First-principles data

gas-phase reaction InMe2(NEt2) → InMe2(NHEt) + C2H4
functional: transition-state theory on CCSD(T)//PBE0-D3(BJ)
remark: not checked against measurements
log10 of the high-pressure-limit unimolecular rate constant k∞ in s⁻¹ at 200 °C: -15.5
log10 of the high-pressure-limit unimolecular rate constant k∞ in s⁻¹ at 300 °C: -10.4
log10 of the high-pressure-limit unimolecular rate constant k∞ in s⁻¹ at 400 °C: -6.8